LC-ωPBE run on KLaGe2O6 (space group Imm2, #44) (remark: doubtful; without LO-TO splitting) finished: highest-frequency Γ mode without LO–TO splitting = 868 cm-1
PET-OMat-S (machine-learned potential) run on AlB2-type ScB2, (0001) plane strained biaxially by -1.6% (remark: without LO-TO splitting) finished: highest-frequency Γ mode without LO–TO splitting = 810 cm-1
GGA-PBEsol run on MgCu2SiSe4 (space group Pmn21), -2.4% uniaxial strain along [010] (remark: without LO-TO splitting) finished: highest-frequency Γ mode without LO–TO splitting = 418 cm-1
MACE-MPA-0 (machine-learned potential) run on full-Heusler FeCo2Ge, uniaxial strain ∥ [111]: +1.6% (remark: without LO-TO splitting) finished: highest-frequency Γ mode without LO–TO splitting = 222 cm-1
GGA-PBEsol run on CdAlSbSe (space group R3m, #160) (remark: without LO-TO splitting) finished: highest-frequency Γ mode without LO–TO splitting = 337 cm-1
r²SCAN run on Ca3GeO5 (space group P-43m), on the lattice of Sr3GeO5 (remark: without LO-TO splitting) finished: highest-frequency Γ mode without LO–TO splitting = 707 cm-1
r²SCAN+D3(BJ) run on BaMgBiF (space group P4/nmm, #129), +2% equibiaxial strain in (001), other strain components zero (remark: without LO-TO splitting) finished: highest-frequency Γ mode without LO–TO splitting = 264 cm-1
HSE06 run on Nb10ReNi (space group I4/mmm, #139) (remark: without LO-TO splitting) finished: highest-frequency Γ mode without LO–TO splitting = 251 cm-1